Calculated properties

According to ωB97M-V//PBE0-D3(BJ), the gas-phase reaction PH2(NEt2) → PH + HNEt2 (remark: not checked against measurements; the products need a change of spin) has an enthalpy of activation at 298 K (one step) of 213.1 kJ mol⁻¹, a Gibbs activation energy of the one-step reaction at 298 K and 1 bar of 214 kJ mol⁻¹, a Gibbs activation energy of the one-step reaction at 500 K and 1 bar of 214 kJ mol⁻¹ and a Gibbs activation energy of the one-step reaction at 700 K and 1 bar of 214 kJ mol⁻¹.

At the r2SCAN+rVV10 in VASP level, W_4 on one layer of hexagonal BN (h-BN) (lowest-lying isomer found, unreacted with the support) (remark: this method missed its lab check) shows a binding energy per atom relative to free atoms (positive = bound) of 3.70 eV.